First-principles data

amorphous indium-gallium oxide (1:2 In:Ga), Ga atom (bonded to 4 O at 1.82 to 1.92 Å) (the lower in coupling of 2 such), defect-free, quenched sample 6 by r2SCAN (remark: such values missed their lab check; a learned potential made the glass) -> ⁷¹Ga quadrupole coupling constant (C_Q) 10.1 MHz, quadrupolar asymmetry parameter η_Q 0.52
a-InGaZnO (In:Ga:Zn = 1:2:1), Ga atom (bonded to 5 O; 2.79 Å from the defect) at interstitial H (charge -1; as a hydroxyl; nearest metals Ga at 2.5 Å, Ga at 2.5 Å, Ga at 2.8 Å, In at 2.8 Å and In at 3.0 Å) by LAK on r²SCAN geometries (remark: such values missed their lab check; a learned potential made the glass; it may ionize in a larger cell; metals trap two of the electrons, and in HSE06 such forms are almost never as stable as charge +1; includes a lasting rearrangement of the glass; the sign means little, as η is near 1) -> ⁷¹Ga quadrupole coupling constant (C_Q) -37.1 MHz
Ga2O3 with an amorphous structure, Ga atom (bonded to 5 O at 1.84 to 1.98 Å), defect-free, quenched sample 7 by r2SCAN (remark: such values missed their lab check; a learned potential made the glass) -> ⁷¹Ga quadrupole coupling constant (C_Q) -16.8 MHz, quadrupolar asymmetry parameter η_Q 0.36
a-InGaZnO (In:Ga:Zn = 1:4:1), Ga atom (bonded to 4 O; to 5 O without the defect; 3.10 Å from the defect) at interstitial H (charge -1; as a hydroxyl; nearest metals Ga at 2.4 Å, Ga at 2.7 Å, In at 2.8 Å, In at 3.0 Å and Ga at 3.1 Å) by HSE06 on r²SCAN geometries (remark: such values missed their lab check; a learned potential made the glass; metals trap two of the electrons, and in HSE06 such forms are almost never as stable as charge +1) -> ⁷¹Ga quadrupole coupling constant (C_Q) 15.9 MHz
amorphous In-Ga oxide (In:Ga = 1:5), Ga atom (bonded to 5 O; 3.10 Å from the defect) at an O vacancy with one H 3.0 Å away (charge -1; as H on metal; the missing O was bonded to 3 Ga; the metals nearest to the vacant site are Ga at 1.4 Å, Ga at 1.7 Å, Ga at 2.2 Å, Ga at 3.5 Å and Ga at 3.5 Å) by r2SCAN (remark: such values missed their lab check; a learned potential made the glass; metals trap two of the electrons, and in HSE06 such forms are almost never as stable as charge +1; includes a lasting rearrangement of the glass) -> ⁷¹Ga quadrupole coupling constant (C_Q) 9.2 MHz, quadrupolar asymmetry parameter η_Q 0.81
amorphous gallium-zinc oxide (5:1 Ga:Zn), Ga atom (bonded to 4 O; 3.76 Å from the defect) at interstitial H (charge +1; as a hydroxyl; nearest metals Ga at 2.5 Å, Ga at 2.5 Å, Ga at 2.8 Å, Zn at 3.1 Å and Zn at 3.3 Å) by HSE06 on r²SCAN geometries (remark: such values missed their lab check; a learned potential made the glass) -> ⁷¹Ga quadrupole coupling constant (C_Q) 9.9 MHz
amorphous gallium-zinc oxide (2:1 Ga:Zn), Ga atom (with a share of the trapped electrons; neighbours O at 1.88, 1.93 and 1.95 Å; nearest metal Zn at 2.42 Å; 2.78 Å from the defect) at interstitial H (charge -1; as a hydroxyl; nearest metals Ga at 2.4 Å, Ga at 2.6 Å, Ga at 2.8 Å, Ga at 2.9 Å and Ga at 3.1 Å) by LAK on r²SCAN geometries (remark: such values missed their lab check; a learned potential made the glass; metals trap two of the electrons) -> ⁷¹Ga quadrupole coupling constant (C_Q) -25.4 MHz, quadrupolar asymmetry parameter η_Q 0.19
amorphous In-Ga-Zn oxide (In:Ga:Zn = 2:3:1), Ga atom (bonded to 4 O; 1.93 Å from the defect) at an O vacancy (charge +2; the missing O was bonded to 1 In and 2 Ga; nearest metals Ga at 1.9 Å, In at 2.0 Å, Ga at 2.2 Å, In at 2.9 Å and Ga at 3.6 Å) by LAK on r²SCAN geometries (remark: such values missed their lab check; a learned potential made the glass; includes a lasting rearrangement of the glass) -> ⁷¹Ga quadrupole coupling constant (C_Q) -13.0 MHz
amorphous In-Ga-Zn oxide (In:Ga:Zn = 3:2:1), Ga atom (bonded to 4 O at 1.83 to 1.89 Å), defect-free, quenched sample 6 by r2SCAN (remark: such values missed their lab check; a learned potential made the glass) -> ⁷¹Ga quadrupole coupling constant (C_Q) -17.8 MHz, quadrupolar asymmetry parameter η_Q 0.21